According to G0W0+BSE, C4Mg3N8Zn (space group R-3m) has a BSE refractive index at 589 nm of 1.871.
At the HSE06+BSE level, Al4CdMnO8 (space group F-43m) shows a BSE refractive index at 589 nm of 1.809.
According to HSE06+BSE, CsFr3H4O4 (space group P1) has a BSE refractive index at 589 nm of 1.841.
Experiment gives MnAl2O4 (Fd-3m) a refractive index of 1.848 (spinel, at 589 nm). At the HSE06+BSE level, galaxite (manganese aluminate) (remark: not the ground state) shows a BSE refractive index at 589 nm of 1.784.
At the HSE06+BSE level, AlF4Ga3S4 (space group P3m1) shows a BSE refractive index at 589 nm of 2.156.
According to G0W0+BSE, Hf3O8Sn (space group P-43m) has a BSE refractive index at 589 nm of 2.251.
At the HSE06+BSE level, fluorite-type radium fluoride shows a BSE refractive index at 589 nm of 1.606.
At the HSE06+BSE level, BeMg3S4 (space group I-42m) shows a BSE refractive index at 589 nm of 2.328.
At the G0W0+BSE level, AlGaIn2O6 (space group R-3) shows a BSE refractive index at 589 nm of 2.085.
At the G0W0+BSE level, Mg2Sn2GeO8 (space group C2) shows a BSE refractive index at 589 nm of 1.862.
According to HSE06+BSE, SrAlGaS4 (space group I222) has a BSE refractive index at 589 nm of 2.411.
According to HSE06+BSE, BGa3N4 (space group P-43m) has a BSE refractive index at 589 nm of 2.387.